OH-terminated a-SiO2, reconstructed, then dosed with HF at 2.8 nm⁻², recoil ejection of SiF2 from the surface, SiF2 recoiling as a unit along the outward normal, bound to the surface by 2 Si–O bonds, its Si initially 3.09 Å below the uppermost atom, 1.45 nm² supercell at 0 K by PBEsol on r2SCAN geometries (remark: not checked against measurements; a learned potential made the glass) → unrelaxed binding energy of SiF2 (cost of removal as a neutral unit, all atoms fixed) 10.28 eV
F-modified α-Al2O3(0001) (O → 2 F, 5.1 nm⁻², from the bare surface), recoil ejection of AlF from the surface, outward-normal kick to the whole AlF group incl. shared ligands, 2 Al-O, 2 Al-F and 1 F-Al bonds to the surface, Al 1.70 Å below the highest atom, 1.37 nm² cell, 0 K by r2SCAN (remark: not checked against measurements) → unrelaxed binding energy of AlF (cost of removal as a neutral unit, all atoms fixed) 12.82 eV
H-terminated Si0.5Ge0.5(100)-(2×1) (one H per dimer atom), recoil ejection of H from the surface, H knocked outward at 0° to the surface normal, starting 0.08 Å below the highest atom, 1 H-Si bond to the substrate, 1.22 nm² supercell at 0 K by HSE06 on r2SCAN geometries (remark: not checked against measurements) → unrelaxed removal energy of neutral H (all atoms fixed) 3.50 eV
a-HfO2 carrying 6.7 OH nm⁻², 3.3 nm⁻² of which were then replaced by F, recoil ejection of F from the surface, primary knock-on atom F, 1.93 Å deeper than the outermost atom, 2 F–Hf bonds to the slab, directed along the normal toward vacuum, 1.19 nm² cell, 0 K by HSE06 on r2SCAN geometries (remark: not checked against measurements; a learned potential made the glass) → unrelaxed removal energy of neutral F (all atoms fixed) 7.39 eV
O-substituted TiN(100) (5.6 O per nm² on N sites), initially bare, recoil ejection of TiO from the surface, outward-normal kick to the whole TiO group incl. shared ligands, 3 Ti-N, 1 Ti-O and 4 O-Ti bonds to the surface, Ti 0.27 Å below the highest atom, 0.71 nm² cell, 0 K by PBEsol on r2SCAN geometries (remark: not checked against measurements) → unrelaxed binding energy of TiO (cost of removal as a neutral unit, all atoms fixed) 12.55 eV
Cl-modified Al(111) (1.2 Cl nm⁻² added to the bare surface), recoil ejection of Cl from the surface, primary knock-on atom Cl in the topmost position, 1 Cl–Al bond to the slab, directed along the normal toward vacuum, 0.83 nm² cell, 0 K by r2SCAN (remark: this method missed its lab check on differences between elements' cohesive energies) → unrelaxed removal energy of neutral Cl (all atoms fixed) 3.54 eV
S-modified Mo(100) (15.2 S nm⁻² added to the bare surface), recoil ejection of S from the surface, 0.79 nm² slab at 0 K, outermost S launched along the outward normal, 3 bonds to substrate Mo by r2SCAN (remark: this method missed its lab check on differences between elements' cohesive energies) → unrelaxed removal energy of neutral S (all atoms fixed) 5.96 eV
H-passivated Si(111) (one H per top-layer Si), recoil ejection of SiH from the surface, group recoil of SiH at polar 50° from the outward normal, random open azimuth, Si of the group 1.50 Å below the topmost atom with 3 bonds to surface Si atoms, 1.15 nm² slab cell, 0 K by HSE06 on r2SCAN geometries (remark: the same calculation in r2SCAN missed its lab check on differences between elements' cohesive energies) → unrelaxed binding energy of SiH (cost of removal as a neutral unit, all atoms fixed) 7.10 eV
clean Ge(100)-p(2×2) buckled-dimer surface after addition of 0.8 HCl per nm², recoil ejection of Cl from the surface, primary knock-on atom Cl in the topmost position, 1 Cl–Ge bond to the slab, directed along the normal toward vacuum, 1.28 nm² cell, 0 K by PBEsol on r2SCAN geometries (remark: the same calculation in r2SCAN missed its lab check on differences between elements' cohesive energies) → unrelaxed removal energy of neutral Cl (all atoms fixed) 3.89 eV
initially bare GaAs(110), then modified (added Cl: 3.0 per nm²), recoil ejection of GaCl from the surface, kick along the outward normal to the group GaCl as a whole with ligands that it shared with its neighbours, which has 3 Ga-As and 1 Cl-Ga bonds to the surface and whose Ga lies 1.91 Å below the highest atom, 1.35 nm² cell at 0 K by HSE06 on r2SCAN geometries (remark: not checked against measurements) → unrelaxed binding energy of GaCl (cost of removal as a neutral unit, all atoms fixed) 4.72 eV
AlN(0001) with a 75:25 OH/H2O termination of the top Al atoms, recoil ejection of Al(OH) from the surface, Al(OH) recoiling as a unit along the outward normal, bound to the surface by 3 Al–N bonds, its Al initially 2.28 Å below the uppermost atom, 1.00 nm² supercell at 0 K by r2SCAN+rVV10 on r2SCAN geometries (remark: not checked against measurements) → unrelaxed binding energy of Al(OH) (cost of removal as a neutral unit, all atoms fixed) 10.11 eV
monolayer of MoS2, then modified (added H: 8.6 per nm²), recoil ejection of H2S from the surface, kick along the outward normal to the group H2S as a whole, which has 1 S-Mo bond to the surface and whose S lies 0.66 Å below the highest atom, 1.40 nm² cell at 0 K by HSE06 on r2SCAN geometries (remark: not checked against measurements) → unrelaxed binding energy of H2S (cost of removal as a neutral unit, all atoms fixed) 0.39 eV